DFT results

Fe₅Ga₂Al (space group I4/mmm, tetragonal)
functional: r2SCAN meta-GGA
closest Fe–Ga contact distance: 2.53 Å
closest Fe–Al contact distance: 2.54 Å
NN Fe–Fe separation: 2.54 Å

K₃HF₂ (space group Immm, orthorhombic)
functional: r2SCAN meta-GGA
closest K–F contact distance: 2.65 Å
closest K–H contact distance: 2.70 Å

Ba₂Pt₆SnGe (space group C2/m, monoclinic)
functional: r2SCAN meta-GGA
closest Pt–Ge contact distance: 2.51 Å
closest Pt–Sn contact distance: 2.66 Å
closest Ba–Pt contact distance: 3.24 Å

RbAgTiBr₆ (space group P312, trigonal)
functional: r2SCAN+rVV10
closest Ti–Br contact distance: 2.52 Å
closest Ag–Br contact distance: 2.83 Å
closest Rb–Br contact distance: 3.35 Å

BaPaS₃ (space group Pnma, orthorhombic)
functional: r2SCAN+rVV10
closest Pa–S contact distance: 2.71 Å
closest Ba–S contact distance: 3.14 Å

WFe₄Pt₅ (space group P4/mmm, tetragonal)
functional: r2SCAN meta-GGA
closest Fe–Pt contact distance: 2.68 Å
NN W–W separation: 2.74 Å

La2MgZn3 (space group P-3m1)
functional: r2SCAN meta-GGA
closest La–Zn contact distance: 3.00 Å
closest Mg–Zn contact distance: 3.08 Å

La₃Pt₄Ge₄ (space group Immm, orthorhombic)
functional: r2SCAN meta-GGA
closest Pt–Ge contact distance: 2.48 Å
closest La–Ge contact distance: 3.25 Å
closest La–Pt contact distance: 3.25 Å

TmMn₂Ge₂ (space group I4/mmm, tetragonal)
functional: r2SCAN meta-GGA
NN Ge–Ge separation: 2.48 Å
closest Mn–Ge contact distance: 2.49 Å
closest Tm–Ge contact distance: 3.11 Å

BaU2Te5 (space group I4/mcm)
functional: r2SCAN+rVV10
closest U–Te contact distance: 3.08 Å
closest Ba–Te contact distance: 3.62 Å

Sr₁₀MnRu₄O₂₀ (space group I4/mmm, tetragonal)
functional: r2SCAN+U
closest Mn–O contact distance: 1.94 Å
closest Ru–O contact distance: 1.94 Å
closest Sr–O contact distance: 2.42 Å

spinel CoFe2O4 (space group Fd-3m)
functional: r2SCAN+U
closest Co–O contact distance: 1.97 Å
closest Fe–O contact distance: 2.03 Å

Cs₆Au₂I₃Cl (space group C2/m, monoclinic)
functional: r2SCAN+rVV10
closest Cs–Cl contact distance: 3.51 Å
closest Cs–Au contact distance: 3.60 Å
closest Cs–I contact distance: 3.78 Å

LaNi₄Zn (space group P6̄m2, hexagonal)
functional: r2SCAN meta-GGA
NN Ni–Ni separation: 2.43 Å
closest Ni–Zn contact distance: 2.46 Å
closest La–Ni contact distance: 2.93 Å

PbCd(CO₃)₂ (space group R3̄, rhombohedral)
functional: r2SCAN meta-GGA
closest C–O contact distance: 1.29 Å
closest Cd–O contact distance: 2.29 Å
closest Pb–O contact distance: 2.57 Å

Co₂PtSe₄ (space group Fd3̄m, cubic)
functional: r2SCAN meta-GGA
closest Co–Se contact distance: 2.38 Å
closest Pt–Se contact distance: 2.42 Å

Hf₂NiCu₃Ga₂ (space group P3m1, trigonal)
functional: r2SCAN meta-GGA
closest Ni–Ga contact distance: 2.45 Å
closest Cu–Ga contact distance: 2.48 Å
closest Hf–Ni contact distance: 2.62 Å
closest Hf–Cu contact distance: 2.64 Å

AgCuIrF6 (space group P42nm)
functional: r2SCAN meta-GGA
closest Ir–F contact distance: 1.98 Å
closest Cu–F contact distance: 2.02 Å
closest Ag–F contact distance: 2.26 Å

LaPd2Ga5 (space group Immm)
functional: r2SCAN meta-GGA
closest Pd–Ga contact distance: 2.40 Å
closest La–Pd contact distance: 3.33 Å

NaCe₅S₈ (space group I4̄, tetragonal)
functional: r2SCAN meta-GGA
closest Ce–S contact distance: 2.85 Å
closest Na–S contact distance: 2.92 Å

CePaAsN2 (space group I4mm)
functional: r2SCAN meta-GGA
closest Pa–N contact distance: 2.21 Å
closest Ce–N contact distance: 2.32 Å
closest Ce–As contact distance: 3.30 Å

Pd₇AgSe₂ (space group I4/mmm, tetragonal)
functional: r2SCAN meta-GGA
closest Pd–Se contact distance: 2.51 Å
closest Pd–Ag contact distance: 2.83 Å
NN Pd–Pd separation: 2.83 Å

NaGaTe₂ (space group I4/mcm, tetragonal)
functional: r2SCAN+rVV10
closest Ga–Te contact distance: 2.65 Å
NN Na–Na separation: 3.41 Å

Ti₁₃Si₃ (space group Pmm2, orthorhombic)
functional: r2SCAN meta-GGA
NN Ti–Ti separation: 2.66 Å
closest Ti–Si contact distance: 2.70 Å